{"compound": "a free-standing (011) film of 8 cation layers cut from non-polar orthorhombic (Pbcn) ZrO2", "system": "indexed on a 5.0 × 5.6 × 5.2 Å cell, with 3 H2O taken up on each face per 38 Å² cell", "method": "one-shot HSE06 on r2SCAN+rVV10 orbitals and geometries", "remark": "the same calculation in r2SCAN+rVV10 missed its lab check; the Pbcn crystal isn't quite a minimum; rough, as the bare film leaves this phase", "energy change from the bare film (per H2O taken up, negative if favorable) [eV]": -1.263}